| Crystal | System | Functional | Remark | Harmonic wavenumber of the band's lowest mode [cm-1] | Harmonic wavenumber of the band's highest mode [cm-1] |
|---|---|---|---|---|---|
| SiO2(101) (α-cristobalite, 4.9 single silanols/nm²) | band of the skeletal bend at CH bonded to two C and Hf (the lower in wavenumber of 2 such; 4 modes per cell) at the reacting site after the step O-H* + HfCp2Me2 → O-Hf(C5H5)2Me* + CH4, cell area 1.6 nm² | r²SCAN+rVV10 | such values missed their lab check in r2SCAN+rVV10; the product may have lower forms | 624 | 631 |